* Bi1 Sb1 Se1 Te2 (space group R3m), +0.75% equibiaxial strain in (0001): PBE+D3(BJ) E_strain 0.695 meV/atom, mean in-plane stress σ_∥ (positive = tensile) 0.512 GPa
* rock-salt KH: PBE G_H 10.65 GPa, aggregate Young's modulus Y (VRH) 25.46 GPa, elastic stiffness c11 28.75 GPa, elastic stiffness c12 6.48 GPa, elastic stiffness c44 10.35 GPa
* Sc3GaC (space group Pm-3m), on the lattice of Sc3SnC: RPBE polycrystalline longitudinal sound velocity 6.967 km s⁻¹, polycrystalline transverse sound velocity 4.493 km s⁻¹, Debye temperature from elastic wave velocities 548.7 K
* strontium lead zirconium oxide SrPbZr2O6 (space group Pmm2): SevenNet-l3i5 (machine-learned potential) volume per atom 15 Å³/atom
* C1 O2 (space group P3221), under 9 GPa pressure: r²SCAN ρ 3.563 g/cm³, average distance from each atom to its closest neighbor 1.380 Å, minimum C–neighbor distance d_min 1.380 Å [experiment: C1 O2 (solid, Pa-3) at ambient pressure: density = 1.53 g/cm³]
* Hg3Se2Te (space group P3m1): PET-OMat-S (machine-learned potential) elastic stiffness c44 11.52 GPa, ν (Hill average) 0.338, polycrystalline longitudinal sound velocity 2.724 km s⁻¹, polycrystalline transverse sound velocity 1.347 km s⁻¹, Debye temperature from elastic wave velocities 140.6 K
* lithium nickel silver oxide Li3Ni3AgO8 (space group R-3m), under 15 GPa pressure: PBEsol dilatation ΔV/V -11.38 %
* ordered YIn0.5Ga0.5O3 (space group P-6m2): r²SCAN calculated VBM–CBM gap 2.9 eV
* ordered CdSe0.5Te0.5 (space group P3m1): PBE (remark: doubtful: it includes the strain energy of another functional's geometry) heat of formation -0.5 eV per atom
* In1 Se2 Te2 V1 (space group P-6m2): PBE average DOS within approximately ±0.2 eV of the Fermi level 0.644 states/eV per atom, spin polarization P close to the Fermi level -12.23 %, highest spin moment of any atom 1.078 μ_B
* ordered Sc0.4In0.2Al0.4N (space group R3m), ordering with R3m symmetry, 12% of pairs unlike: PET-OMat-S (machine-learned potential) polycrystalline transverse sound velocity 4.862 km s⁻¹, Debye temperature from elastic wave velocities 731.7 K
* nantokite (CuCl), +1% uniaxial strain parallel to [001]: GFN1-xTB (tight binding) wavenumber of the lowest-lying optical phonon at the Brillouin zone centre (negative if imaginary) 216.4 1/cm
* ordered Sc0.25Ga0.25Al0.5N (space group Cm), -1.5% uniaxial strain parallel to [010]: PBE m_h* (harmonic average over directions) 1.250 mₑ, E_strain 2.054 meV/atom, uniaxial stress (tension positive) -3.760 GPa
* ordered Hf0.25Ti0.75O2 (space group C222), under 12 GPa pressure: PBEsol volume per atom 11 Å³/atom
* ordered PbS0.6Te0.4 (space group I4/mmm), +0.75% equibiaxial strain in (110): LDA a-axis length 4.332 Å, lattice constant c 30.47 Å, ρ 8.058 g/cm³, average distance from each atom to its closest neighbor 2.940 Å, shortest center-to-vertex distance in the Te coordination polyhedron 3.063 Å, maximum distance from Te to its first-shell neighbors 3.288 Å
* tin oxide SnO (space group Pmn21): HSE06@PBE calculated E_g^dir 2.556 eV [experiment: SnO (P4/nmm): smallest direct gap = 2.5 eV]